DFT results

PET-OMat-S (machine-learned potential) run on cubic Fe2Al3Si (iron aluminum silicide) (space group Fd-3m), copper dopant on an aluminum site (Cu_{Al}), 1/12 substitution finished: energy of substitution = 0.58 eV
SG4 run on trigonal W5MoN6 (tungsten molybdenum nitride) (space group P3m1), tantalum dopant on a tungsten site (Ta_{W}) (site 5 of 5), 1/20 substitution (remark: doubtful: it includes the strain energy of another functional's geometry) finished: energy of substitution = -1.02 eV
r2SCAN+D3(BJ)-ATM run on Sn2La2O7 pyrochlore, hafnium dopant on a tin site (Hf_{Sn}), 1/8 substitution (remark: doubtful: it includes the strain energy of another functional's geometry) finished: energy of substitution = -5.58 eV
r2SCAN run on Ga6PAs5 (space group Pm), Sn substituting for Ga (site 3 of 6), 1 in 12 (remark: doubtful) finished: energy of substitution = 1.64 eV
PBEsol run on hexagonal Nb4VN5 (niobium vanadium nitride) (space group P-6m2), carbon dopant on a nitrogen site (C_{N}) (site 2 of 3), 1/20 substitution finished: energy of substitution = 1.95 eV
HSE06 run on rhombohedral Ta-Nb-Co compound Ta3Nb3Co7 (space group R3m), tungsten dopant on a tantalum site (W_{Ta}) (16-fold site), 1/12 substitution (remark: doubtful: it includes the strain energy of another functional's geometry) finished: energy of substitution = 0.78 eV
r2SCAN+D3(BJ) run on RaB2SnO6 (space group R-3), P substituting for O, 1 in 18 (remark: doubtful: it includes the strain energy of another functional's geometry) finished: energy of substitution = 6.39 eV
HSE06 run on orthorhombic BaSrSnO4 (barium strontium tin oxide) (space group Cmcm), sodium dopant on a strontium site (Na_{Sr}), 1/6 substitution (remark: doubtful: it includes the strain energy of another functional's geometry) finished: energy of substitution = 5.21 eV
r2SCAN+rVV10+SOC run on tetragonal Ti-Pt-Ga compound Ti3Pt2Ga (space group P4/mmm), mercury dopant on a gallium site (Hg_{Ga}), 1/4 substitution (remark: doubtful: it includes the strain energy of another functional's geometry) finished: energy of substitution = 0.91 eV
r2SCAN+SOC run on orthorhombic Sr-Au-Ag-Al compound Sr2AuAg3Al4 (space group C222), tin dopant on an aluminum site (Sn_{Al}) (site 2 of 3), 1/12 substitution finished: energy of substitution = -0.24 eV
PBEsol run on cubic NbO (niobium oxide) (space group Pm-3m), cerium dopant on a niobium site (Ce_{Nb}), 1/12 substitution finished: energy of substitution = 0.32 eV
PET-OMat-S (machine-learned potential) run on tetragonal Zr-Pt-Sn compound Zr2Pt9Sn (space group P4/mmm), nickel dopant on a platinum site (Ni_{Pt}) (site 2 of 4), 1/18 substitution finished: energy of substitution = 0.72 eV
PET-OMAD-S+D3(BJ) (machine-learned potential) run on monoclinic Bi2Si2O7 (space group C2/m), tin dopant on a silicon site (Sn_{Si}), 1/6 substitution finished: energy of substitution = 4.67 eV
r2SCAN+rVV10 run on ScRhGa5 (space group P4/mmm), Ni substituting for Rh, 1 in 4 finished: energy of substitution = 0.69 eV
MS-PBEl run on monoclinic Sr2PdNiAs4 (strontium palladium nickel arsenide) (space group Pm), silver dopant on a palladium site (Ag_{Pd}), 1/4 substitution (remark: doubtful: it includes the strain energy of another functional's geometry) finished: energy of substitution = 1.27 eV
PBEsol run on cubic FeBaO3 (space group Pm-3m), indium dopant on an iron site (In_{Fe}), 1/8 substitution finished: energy of substitution = -0.11 eV
PBEsol run on orthorhombic Ca2SnO4 (calcium tin oxide) (space group Pbam), gold dopant on a tin site (Au_{Sn}), 1/4 substitution finished: energy of substitution = 5.54 eV
SOGGA run on orthorhombic Mn-Pt-Ni compound Mn2PtNi5 (space group Pbam), gold dopant on a platinum site (Au_{Pt}), 1/4 substitution (remark: doubtful: it includes the strain energy of another functional's geometry) finished: energy of substitution = 0.65 eV
AM05 run on AlB2-type ZrB2 (space group P6/mmm), tungsten dopant on a zirconium site (W_{Zr}), 1/8 substitution (remark: doubtful: it includes the strain energy of another functional's geometry) finished: energy of substitution = 2.58 eV
PBEsol run on A15 SnNb3, sodium dopant on a niobium site (Na_{Nb}), 1/24 substitution finished: energy of substitution = 1.92 eV
PBEsol run on orthorhombic Cu2InAlO4 (copper indium aluminum oxide) (space group Pmma), silver dopant on a copper site (Ag_{Cu}) (site 1 of 2), 1/8 substitution finished: energy of substitution = 0.49 eV
rev-vdW-DF2 run on orthorhombic Sr2CuO3 (strontium copper oxide) (space group Immm), bismuth dopant on a strontium site (Bi_{Sr}), 1/10 substitution (remark: doubtful: it includes the strain energy of another functional's geometry) finished: energy of substitution = 4.30 eV
r2SCAN+SOC run on trigonal MoTaSiC3 (space group P3m1), boron dopant on a carbon site (B_{C}) (next to 3 Mo and 1 Ta), 1/12 substitution finished: energy of substitution = 0.59 eV
PET-OMat-S (machine-learned potential) run on orthorhombic W-Mo-Al compound W2MoAl (space group Ama2), vanadium dopant on a molybdenum site, 1/8 substitution finished: energy of substitution = -0.06 eV